DFT results

We ran DFT (PBEsol) on NaCl-type ruthenium monohydride and found that its near-Fermi-level density of states (DOS, window half-width ≈ 0.2 eV) is 0.558 states/eV per atom and its average electron speed at the Fermi level is 6.132 10⁵ m/s.
We ran DFT (PBEsol) on the (100) surface of FeIr2 in C2/m (4.7 Å film) (remark: not the ground state) and found that its near-Fermi-level density of states (DOS, window half-width ≈ 0.2 eV) is 1.399 states/eV per atom, its spin polarization near EF is -9.59 % and its highest spin moment of any atom is 2.264 μB.
We ran HSE06 hybrid DFT on ScAu2AgGa2 in P-3m1 and found that its near-Fermi-level density of states (DOS, window half-width ≈ 0.2 eV) is 0.394 states/eV per atom.
When Pd2AuSi4(11-20) in R-3m (9.7 Å film) is calculated with rev-vdW-DF2, the near-Fermi-level density of states (DOS, window half-width ≈ 0.2 eV) is 0.354 states/eV per atom.
We ran r²SCAN+SOC on the (010) surface of Ta5Sn in Cmmm (13.7 Å film) and found that its near-Fermi-level density of states (DOS, window half-width ≈ 0.2 eV) is 0.896 states/eV per atom.
When the (010) surface of Pd2Cu2Sn in C2/m (8.0 Å film) is calculated with r2SCAN meta-GGA, the near-Fermi-level density of states (DOS, window half-width ≈ 0.2 eV) is 0.430 states/eV per atom.
We ran r2SCAN meta-GGA on TiMoSi(10-10) in P-62m (17.8 Å film) and found that its near-Fermi-level density of states (DOS, window half-width ≈ 0.2 eV) is 0.736 states/eV per atom.
When the (100) surface of LaAuZn2In in I-4m2 (4.4 Å film) is calculated with r2SCAN meta-GGA (remark: doubtful), the near-Fermi-level density of states (DOS, window half-width ≈ 0.2 eV) is 0.636 states/eV per atom.
We ran HSE06 hybrid DFT on Hf2Co2In in P4/mbm and found that its near-Fermi-level density of states (DOS, window half-width ≈ 0.2 eV) is 0.402 states/eV per atom.
When the (111) surface of VCr in Fd-3m (16.6 Å film) is calculated with optB86b-vdW, the near-Fermi-level density of states (DOS, window half-width ≈ 0.2 eV) is 0.906 states/eV per atom.
When PtIn5(110) in I4/mcm (7.0 Å film) is calculated with DFT (PBEsol), the near-Fermi-level density of states (DOS, window half-width ≈ 0.2 eV) is 0.506 states/eV per atom.
When ScAu2Zn2Ga(10-10) in P-3m1 (11.6 Å film) is calculated with r2SCAN meta-GGA, the near-Fermi-level density of states (DOS, window half-width ≈ 0.2 eV) is 0.374 states/eV per atom.
We ran r²SCAN+D3(BJ)-ATM on the (010) surface of TaVWSi6 in Fmm2 (11.9 Å film) and found that its near-Fermi-level density of states (DOS, window half-width ≈ 0.2 eV) is 0.476 states/eV per atom.
When the (110) surface of MnFe2Ge in F-43m (4.0 Å film) is calculated with PBEsol+SOC, the near-Fermi-level density of states (DOS, window half-width ≈ 0.2 eV) is 0.818 states/eV per atom, the highest spin moment of any atom is 2.970 μB and the maximum absolute m_orb over all atomic sites is 0.054 μB.
We ran r²SCAN+D3(BJ)-ATM+SOC on a two-dimensional (2D) nanosheet of LaGeI in P-3m1 (2 layers) (remark: doubtful) and found that its near-Fermi-level density of states (DOS, window half-width ≈ 0.2 eV) is 0.298 states/eV per atom.
When the (110) surface of TaRu in Cmmm (9.0 Å film) is calculated with v2-sregTM, the near-Fermi-level density of states (DOS, window half-width ≈ 0.2 eV) is 0.593 states/eV per atom.